When the aqueous oxidation of the Si-Si bond of SiH(OSiH3)2-SiH3 (a cluster model of silicon's native oxide) by ClO⁻ (stepwise oxidative pathway, 1 M etchant, 3 added explicit waters) is calculated with ωB97M-V/C-PCM//B3LYP-D4 (remark: this method missed its lab check; the change with temperature is unreliable; only the oxidant's O transfer was searched, and its Cl transfer may be much faster), the common logarithm of the transition-state theory (TST) rate per bond per second in 1 molar etchant at 80 °C is 6.3.

We ran GGA-PBEsol on the band of the N-H stretch of weakly hydrogen-bonded NH2 bonded to Si (one mode per cell) at the reacting site after the step N-H* + HfI4 → N-HfI3* + HI on β-Si3N4(0001) covered with NH2 (6.0 nm⁻²) and NH (6.0 nm⁻²) (cell area 1.5 nm²) (remark: such values missed their lab check in r2SCAN+rVV10; the product may have lower forms) and found that its harm. freq. is 3322 cm^-1.

We ran HISS on Os on Mg's site in MgO (Fm-3m) (net spin 2 μB at charge +2 and 1 μB at charge +1) (remark: the carrier changes its orbital on the way; from an extrapolated curve; such barriers missed their lab check, and real ones can be far lower) and found that its classical hole capture barrier at charge +1 from the configuration coordinate diagram is 0.64 eV.

We ran RPBE//rev-vdW-DF2 on Cu(P(CH3)3)Cp adsorbed on Al-terminated θ-CuAl2(001) precovered with 6.6 CH3 per nm² (1.83 nm² cell) (remark: the same calculation in rev-vdW-DF2 missed its lab check on clean surfaces) and found that its formation energy (against Cu(P(CH3)3)Cp(g)) is 0.30 eV.

When a C–Ga defect pair (C_Si–Ga_Si) in 4H-silicon carbide (4H polytype, charge 0, spin 1/2, on the hexagonal site of Si and the quasi-cubic site of Si, about Cs symmetry, nucleus: C with 4 Si at 1.88 to 1.89 Å, 2.97 Å from the atom with the most spin, mean of 2 alike) is calculated with PBEsol on HSE06 geometries, the isotropic ¹³C hyperfine coupling constant is 4.92 MHz, the axial component b of the carbon-13 hyperfine tensor (A∥ = a + 2b) is 5.57 MHz and the spin density integrated over the atom's Voronoi cell is 0.051 electrons.

When Ca,W-codoped polar orthorhombic HfO2 (Pca2₁) with 6.25% Ca and 6.25% W on the cation sites (σ = 0, one Hf28Ca2W2O64 SQS supercell, coherent polarization reversal with polar/spacer layer exchange) is calculated with LDA (remark: the same calculation in r2SCAN+rVV10 missed its lab check; another path to the same state is lower; real films switch at far lower fields), the intrinsic coercive field from the maximum slope of the switching path, forward is 15.6 MV/cm and the intrinsic coercive field from the maximum slope of the switching path, backward is 14.2 MV/cm.

When bond cleavage in adsorbed SiCl3CH3 yielding SiCl2CH3* + Cl* on the Mo/Si termination of tetragonal MoSi2(110) is calculated with RPBE//rev-vdW-DF2 (remark: the saddle has no imaginary mode on a rigid slab), the activation energy from the adsorbed reactant is 0.48 eV and the energy of the activated complex relative to the reactant in the gas phase is 0.25 eV.

We ran r²SCAN on a Zn atom (bonded to 4 O at 1.88 to 2.31 Å) in In-Ga-Zn oxide (amorphous, 2:3:1 metal atomic ratio) (undefected host, quenched structure no. 5) (remark: such values missed their lab check; a learned potential made the glass) and found that its ⁶⁷Zn NQCC (C_Q) is 37.4 MHz and its EFG asymmetry parameter η is 0.61.

When Ag at the coherent interface of Ir(111) with Ru(0001) (one solute atom per 0.77 nm², matched at 1:1 surface cells, rotated by 0°, Ru strained by 0.5% and 0.5%) is calculated with GGA-PBEsol (remark: the same calculation in r2SCAN missed its lab check; an idealized interface, with no sites tried inside the Ru; the conductor would break within itself first), the Δ(2γ_int) per solute atom in the Rice-Wang model, solute on the Ir fracture surface (negative = embrittling) is -1.23 eV.

When strontium fluoride (Fm-3m) (fluorite structure, uniaxial tension along [111], all other stress components relaxed) is calculated with r²SCAN, the deformation energy ΔE at 1% strain in tension is 0.4 meV/atom, the deformation energy ΔE at 2.5% strain in tension is 2.5 meV/atom, the deformation energy ΔE at 5% strain in tension is 9.9 meV/atom, the deformation energy ΔE at 7.5% strain in tension is 21.0 meV/atom, the deformation energy ΔE at 10% strain in tension is 35.0 meV/atom and the deformation energy ΔE at 12.5% strain in tension is 50.8 meV/atom.

When the ligand transfer F* + AlCl2(CH3) → Cl* + AlFCl(CH3), which hands Cl to a top Al atom (originally bonded to 4 F and 2 O) on amorphous form of AlOF (1.39 nm² surface cell) is calculated with transition-state theory on rev-vdW-DF2//r2SCAN+rVV10 (remark: r2SCAN+rVV10 missed its lab check on barriers; a lower path may exist; one site of one small amorphous model; the barrier may be largely the molecule's release from another site; the products lie above the transition state; the starting site has a lower form), the base-10 logarithm of the forward rate per unoccupied site in s⁻¹, from the gas at 1 Torr, 250 °C is -2.0, the base-10 logarithm of the forward rate per unoccupied site in s⁻¹, from the gas at 1 Torr, 350 °C is -1.9, the log10 of the rate constant (s⁻¹) from the adsorbed state at 150 °C is -4.9, the log10 of the rate constant (s⁻¹) from the adsorbed state at 250 °C is -1.8 and the log10 of the rate constant (s⁻¹) from the adsorbed state at 350 °C is 0.4.

When an extra Mg atom in borophosphosilicate glass with three B and two P to 14 Si (charge 0, mean over cells) is calculated with HSE06 on r2SCAN geometries (remark: not checked against measurements; the glass is a bond-switching model; a lower path may be missing), the migration barrier over 10 Å from the lowest-energy site is 2.51 eV.

We ran rev-vdW-DF2 on HCOOH* → HCO* + OH* on Mo(321) precovered with 6.3 Br atoms/nm² (surface cell area 1.11 nm²) and found that its r(C···O) of the scissile bond in the transition structure is 1.69 Å, its ν_imag of the transition state (magnitude, slab frozen) is 251 cm^-1, its q_Bader(ads) at the TS is -1.11 e and its E_ZPE(TS) − E_ZPE(IS) is -0.02 eV.

When those unreacted Ge-H bonds that were held in place (9 per cell) around the step GeH3* → GeH* + H2(g) (at two bonded surface atoms (Ge-GeH3 and Ge-H)) on otherwise H-covered Ge(110) (1.4 nm² cell) is calculated with finite-field PBEsol (remark: not checked against measurements; each bond is taken as a local mode), the total stretching-mode intensity I_IR before the reaction step (surface-normal field) is 113 km/mol.

When In on C's site in MoC (P-6m2) is calculated with r²SCAN (remark: not checked against measurements), the solution energy of In relative to bulk In and diamond is 9.35 eV.

When the first intermediate of Si–O bond scission in Si(OH)2F-OSi(OH)3 (SiO2 cluster model) by HF in water (6 further explicit waters, etchant at 1 mol/L, associative path; at this point: adduct) is calculated with B3LYP-D4/C-PCM, the length of the Si–O bond to the leaving group is 1.655 Å.

We ran LC-ωPBE-D3(BJ)/SMD//B3LYP-D4 on Ge–Ge bond oxidation in GeH(GeH3)2-GeH3 (a germanium cluster model) by H2O2 in aqueous solution (3 extra explicit waters, c(etchant) = 1 mol/L, oxidation in one step) (remark: this method missed its lab check; the change with temperature is unreliable; ωB97M-V's barriers for Ge and SiGe are far above those from measured etch rates) and found that its common logarithm of the transition-state theory (TST) rate per bond per second in 1 molar etchant at 80 °C is -18.2.

We ran LDA on r2SCAN+rVV10 geometries on a free-standing (111) film of 6 cation layers cut from polar orthorhombic (Pca21) HfO2 (polar axis c, with 1 × (OH⁻ added on the positive face and H⁺ added on the negative face), doped with 2 Y for Hf and 1 O vacancy per 45 Å² cell, dopants in the outermost cation layer at the polarization's positive face) (remark: not checked against measurements; includes a lasting rearrangement of the host; sensitive to the arrangement of H) and found that its change in vacuum-level offset upon doping (positive-polarization face minus negative-polarization face) is -0.92 eV.

We ran r2SCAN-D4//ωB97X-D3(BJ) on the gas-phase dissociative electron attachment e⁻ + Zr(SiMe3)(OMe)3 → Zr(SiMe3)(OMe)2⁻ + OCH3 (remark: not checked against measurements; a ground state's spin is unsure) and found that its thermodynamic threshold energy at 0 K is 4.41 eV.

When an H atom (of a hydroxyl; nearest O at 0.999 and 1.61 Å; its O has Zn at 1.99 Å (which has 4 O), Zn at 2.04 Å (4 O), Zn at 2.07 Å (5 O)) at interstitial H (charge +1; as a hydroxyl; nearest metals Zn at 2.3 Å, Zn at 2.4 Å, Zn at 2.6 Å, Zn at 2.7 Å and Zn at 2.8 Å) in amorphous indium zinc oxide with an atomic In:Zn ratio of 1:5 is calculated with r²SCAN (remark: such values missed their lab check, which had only other elements; a learned potential made the glass; includes a lasting rearrangement of the glass), the nuclear quadrupole coupling constant C_Q of ²H is 0.190 MHz and the EFG asymmetry parameter η is 0.03.

We ran rev-vdW-DF2 on the sublimation 1/3 Ag3(C5HF6N2)3(s) → AgC5F6HN2(g) (C5HF6N2 has SMILES FC(F)(F)c1cc(C(F)(F)F)[n-]n1) (molecular crystal, space group P-1, 2 formula units per primitive cell, an ordered model of a disordered crystal) (remark: this method missed its lab check on differences between like compounds; probably too high, as the crystal has no thermal expansion or disorder; a very soft mode may overstate the entropy and pressure) and found that its molar sublimation entropy Δ_subS_m(298 K, 1 bar) is 241 J/(mol K).

When an Al–B defect pair (Al_C–B_C) in diamond (carbon) (charge +1, spin 1/2, about Cs symmetry, nucleus: C with 3 C at 1.50 Å and 1 Al at 1.84 Å, with the most spin) is calculated with HSE (remark: probably depends on the cell's size), the smallest-magnitude principal component of the carbon-13 HFC tensor is 1.94 MHz, the ¹³C hyperfine principal value A_2 (intermediate in magnitude) is 2.19 MHz, the ¹³C hyperfine principal value A_zz (largest in magnitude) is 90.5 MHz and the core-polarization contribution to the ¹³C isotropic hyperfine coupling constant is -34.2 MHz.

When a random distribution of Sn on the Rh sublattice of rhodium (Fm-3m) (2.9 for every 100 atomic sites of the perfect crystal) is calculated with GGA-PBEsol, the minimum interatomic distance r_min for Sn-Sn pairs is 2.93 Å, the closest Sn···Rh contact is 2.63 Å and the minimum interatomic distance r_min for Rh-Rh pairs is 2.61 Å.

When the reaction CH4(g) → CH3* + H* (dissociative adsorption; CH3 goes to the In rest atom and H to the In adatom) at an adatom and the nearest rest atom (bare In and bare In) on clean In-adatom InN(0001)-(2×2) surface (1.30 nm² surface cell) is calculated with HSE06-D3(BJ)//r2SCAN+rVV10 (remark: not checked against measurements; its electronic state is in doubt; the surface has already gained unpaired spins), the E_ads of the unreacted molecule (negative = bound) is -0.36 eV.

When Zn2SnO4 (P4122) with 12.5% Ce substitution for Zn (3.1×10²¹ cm⁻³) (periodic supercell, dopant charge state q = 0, site next to 4 O, undoped r2SCAN cell parameters, SOC not included) is calculated with HSE06 on r2SCAN geometries (remark: not checked against measurements), the Fermi level relative to the conduction band minimum in the rigid-band model of the undoped host with the same number of electrons is 1.938 eV and the Fermi-level DOS of the undoped crystal in the rigid-band approximation (RBA) at the same electron density n is 3.4e+21 per eV per cm³.

When an antiparallel bilayer of CdI2-type ZnBr2 on GaSe in AbbA BaC stacking (sites lettered from the bottom, anions in capitals, strained to a common lattice) is calculated with optB86b-vdW (remark: not checked against measurements), the vacuum-aligned VBM (upper-side vacuum) is -5.882 eV and the vacuum-aligned CBM (top-side vacuum reference) is -3.975 eV.

We ran HSE on C_O with added H near the a-Al2O3/a-InGaZnO4 interface (0.1 Å from interface 2 on the amorphous InGaZnO4 side) (remark: one site in one model; includes a wider rearrangement of the stack; an unsure charge correction; its depth differs with its charge; the passivant doesn't stay bonded at the defect; not checked against measurements) and found that its hydrogen binding energy with respect to interstitial H 4.7 Å into amorphous InGaZnO4 (positive = bound), Fermi level at the valence-band maximum of amorphous InGaZnO4 is -0.58 eV and its E_bind (> 0 if bound) relative to interstitial H 4.7 Å into amorphous InGaZnO4, E_F at mid-gap (a-InGaZnO4) is -0.58 eV.

When the etch step (*Ge)2GeH2 → the surface without it + GeH2(g) (GeH2 leaving; once the site has reacted with 1 H2) on Si0.5Ge0.5(100)-(2×1):H (one H per dimer atom) (1.22 nm² surface cell) is calculated with HSE06-D3(BJ)//r2SCAN+rVV10 (remark: its k-points omit Γ, so the gap may be too wide; one random arrangement of the alloy), the calculated electronic gap of the starting thin slab model, counting surface states is 2.14 eV, the vacuum-aligned HOMO level of the starting slab is -5.27 eV, the slab LUMO energy vs. vacuum before the reaction step is -3.13 eV, the calculated E_g (thin slab with surface states, after the step, any gaseous product desorbed) is 0.99 eV, the vacuum-referenced energy of the slab's highest occupied state after reaction and desorption of any volatile product is -5.34 eV and the position of the slab's lowest empty electronic level after the step and loss of any gaseous product (vacuum level set to zero) is -4.35 eV.

We ran rev-vdW-DF2 on the reaction AlCl3* → AlCl2* + Cl* on Al-terminated Ni2Al3(10-11) and found that its r(Al···Cl) of the scissile bond in the transition structure is 3.31 Å, its ν_imag of the transition state (magnitude, slab frozen) is 66 cm^-1, its q_Bader(ads) at the TS is -1.57 e and its E_ZPE(TS) − E_ZPE(IS) is -0.02 eV.

We ran rev-vdW-DF2 on AlH(CH3)I on the (001) face of Al/Cu-terminated η2-CuAl in the b < c < a setting (remark: this method missed its lab check) and found that its surface binding energy of the adsorbate, E_b (negative if bound) is -2.19 eV and its formation energy ΔE_f with respect to solid aluminum and gaseous CH4, HI and H2 is -2.09 eV.

We ran BEEF-vdW on rescaled rev-vdW-DF2 geometries on outward oxygen transport at the (0001)-oriented ruthenium surface (surface coverage of 10.5 O atoms per nm², 6 per supercell, most weakly adsorbed atom going from its most favorable site no deeper than 2.15 Å to its most favorable surface site, the rest left on the surface) (remark: not checked against measurements) and found that its overall activation energy (no ZPE) is 1.19 eV.

We ran ωB97M-V//r2SCAN+rVV10 on iPrOH adsorbed on GaN(0001), with NH2 on three in four of the top Ga atoms and NH3 on the rest (undissociated, 0.95 molecules/nm²) (remark: not checked against measurements; the slab has an unscreened polarization field) and found that its adsorption energy, negative when adsorption is favourable is -0.49 eV.